Calculations on the initial uptake of Mo(CO)6 after the inhibitor methanesulfonic acid (100 Pa; a full layer wherever it stays) on Mo(110) (bare) against a-Si₃N₄ terminated by NH₂ at 4.3 per nm² and NH at 4.3 per nm² (p_precursor = 10 Pa) with transition-state theory on r2SCAN+rVV10 (no better than guessing on published processes) (remark: this method missed its lab check on sticking probabilities; first steps on ideal surfaces, not a film's selectivity; one patch of a glass that a learned potential made; the slab has a lower form; this approach missed its lab check on selectivity; uptake on Mo(110) may be too low; uptake on Si3N4 may be too high) yield a log10 of the uptake rate on Mo(110) over that on Si3N4 (150 °C) of -4.7, a log10 of the uptake rate on Mo(110) over that on Si3N4 (250 °C) of -4.6 and a log10 of the uptake rate on Mo(110) over that on Si3N4 (350 °C) of -4.5.